According to DD-RSH-CAM, Sr_Ga in tetragonal ordered Ga0.5Al0.5Sb (space group #115) (alloy with ordered site occupancies) has a distance between Sr and its nearest neighbor Sb in the 0 charge state of 3.06 Å, an off-centre displacement of the Sr atom at charge 0 of 0.91 Å, a distance between Sr and its nearest neighbor Sb in the -1 charge state of 3.08 Å and an off-centre displacement of the Sr atom at charge -1 of 1.02 Å.